First-principles data

1. gas-phase dissociative electron attachment e⁻ + SeH(NEt2) → SeH + NEt2⁻: PBE0-D3(BJ)//ωB97X-D3(BJ) (remark: not checked against measurements) thermochemical threshold energy at 0 K 1.35 eV
2. the gas-phase dissociation NbCl5(NHMe2) → NbCl4(NHMe2) + Cl: PBE0-D3(BJ)//ωB97X-D3(BJ) (remark: not checked against measurements) bond dissociation energy at 0 K 2.88 eV